{"formula": "SrMg2Bi2", "sg": "No. 164", "case": "tellurium-for-bismuth substitution", "xc": "hybrid DFT (HSE06)", "(+/0) thermodynamic transition level above the valence band edge [eV]": 1.13, "(+/0) thermodynamic transition level below the conduction band edge [eV]": 0.00}
{"formula": "AgCd2GaTe4(110)", "sg": "No. 121", "case": "top layer AgGaTe2, then Te, from the bulk band edges", "xc": "hybrid DFT (HSE06)", "ionization potential [eV]": 5.57}
{"formula": "YCuS2", "sg": "Pnma", "case": "Mg on Y's site, in the growth that favours it most", "xc": "r2SCAN with HSE06 band edges", "remark": "further charges may be stable", "formation energy in the +1 charge state with the Fermi level at the valence band maximum [eV]": 1.86, "formation energy in the -1 charge state with the Fermi level at the valence band maximum [eV]": 1.43}
{"formula": "Sr2Mg17(10-10)", "sg": "No. 194", "case": "top layer a half layer of Sr2Mg2, then 2 Mg", "xc": "DFT (r2SCAN)", "direction-averaged surface stress (tensile positive) [N/m]": 0.4}